Calculations on InNi$_2$Sc$_2$ [Cmmm, no. 65] with r2SCAN yield an E$_f$ of -0.54 eV atom⁻¹. Calculations on WSrBa$_2$O$_6$ [P2$_1$/c, no. 14] with r2SCAN yield an E$_f$ of -3.00 eV atom⁻¹. With r2SCAN+rVV10, we obtain for K₂ZnBr₃Cl [P2₁/m, monoclinic] an E$_f$ of -1.69 eV atom⁻¹. Calculations on AuAg$_5$La$_6$ [Cmmm, no. 65] with r2SCAN yield an E$_f$ of -0.36 eV atom⁻¹. With r2SCAN, we obtain for AlGaPd$_4$Sc$_2$ [P4/mmm, no. 123] an E$_f$ of -0.92 eV atom⁻¹. Calculations on Rb$_3$PuO$_4$(OH)$_2$·H$_2$O [P2$_1$/c, no. 14] with r2SCAN+U yield an E$_f$ of -1.82 eV atom⁻¹. Calculations on CuNa$_2$AsS$_4$ [I-4, no. 82] with r2SCAN yield an E$_f$ of -0.69 eV atom⁻¹. With r2SCAN, we obtain for Cr$_5$Te$_6$Se$_2$ [C2/m, no. 12] an E$_f$ of -0.53 eV atom⁻¹. Calculations on Mg2Ir3Ge2 [R-3m] with r2SCAN yield an E$_f$ of -0.42 eV atom⁻¹. With r2SCAN, we obtain for SrCu6Ga4 [P-6m2] an E$_f$ of -0.17 eV atom⁻¹. With r2SCAN, we obtain for Fe3Ni3Al2 [Pmmm] an E$_f$ of -0.30 eV atom⁻¹. With r2SCAN+rVV10, we obtain for SrGe$_2$S$_5$ [Fd-3m, no. 227] an E$_f$ of -0.94 eV atom⁻¹.